First-principles data

KAu2P2 in I4/mmm; DFT (r2SCAN); DOS within ~0.2 eV of EF: 0.233 states/eV per atom; direction-averaged ωp: 4.377 eV; basal-plane Drude plasma energy ħω_p: 4.003 eV; c-axis unscreened plasma energy: 5.043 eV; bulk resistivity × MFP, directional mean: 20.50 10⁻¹⁶ Ω m²; bulk resistivity × MFP, basal plane: 24.40 10⁻¹⁶ Ω m²
ordered Zn0.6Cd0.4S0.4Te0.6 in Cm; hybrid DFT (HSE06); mean Cd–neighbor distance (4 nearest neighbors): 2.694 Å; mean Zn–neighbor distance (4 nearest neighbors): 2.565 Å
double perovskite LiLa2NbO6, biaxially strained by -1% in the (001) plane; DFT (PBEsol); calculated minimum vertical band gap: 3.578 eV
W4Pt in R-3m, fixed V4Pt cell; DFT (r2SCAN); resistivity ρ at 300 K: 20.6 uOhm cm
Sc3GaO in Pm-3m; DFT-LDA; mean atomic volume: 15.4 Å³ per atom
Cd6Se5S in P31m; PET-OMat-S+D3(BJ) (machine-learned potential); mean atomic volume: 28.1 Å³ per atom
MoAg in Amm2; vdW-DF-cx; calculated energy gap: 0.00 eV
SrAuIn2Ge in I4mm, +1% uniaxial deformation along [110], cell otherwise fixed; DFT (r2SCAN); calculated energy gap: 0.00 eV